crystal  space group  case  functional  remark  ionization potential [eV]  expt.
SnCrTe$_3$  -  atomically thin sheet  PBE  -  4.91  -
Ga2AlAs2Sb  Imm2  (010) surface, 8.3 Å film  PBEsol+D3(BJ)  -  4.81  -
zinc-blende GaAs  F-43m  (110) surface, 10.2 Å film  HSE06@PBE  -  5.28  ionisation energy = 5.4 eV (single crystal, (110) face, cleaved surface, photoelectric yield spectra)
aluminum antimonide  F-43m, no. 216  (110) facet, 8.7 Å film  PBE+D3  -  4.70  ionisation energy = 5.22 eV (single crystal, (110) face, 2e+17 carriers per cm³, 300 K, p-type, photoemission threshold)
calcium nitride chloride  R-3m, no. 166  (11-20) facet, 9.0 Å film  PBEsol  -  2.92  -
HfTiO4  P21/m  (010) surface, 7.3 Å film  PBE  -  7.37  -
β-silicon nitride  -  (0001) facet, 5.8 Å film  RPBE+D3  -  5.76  -
HfZrPtS$_6$  -  atomically thin sheet  PW91  -  6.28  -
β-copper(I) chloride  -  (11-20) facet, 3.7 Å film  LDA  -  5.14  -
ordered InTe$_{0.5}$Se$_{0.5}$  Cm, no. 8  atomically thin sheet, 2 layers  PBE+D3(BJ)  doubtful  5.15  -
scheelite-type PWO  I4$_1$/a, no. 88  (001) facet, 9.0 Å film  r²SCAN  -  7.32  -
B2CSe  R3m  sheet, 2 layers  rev-vdW-DF2  doubtful  4.26  -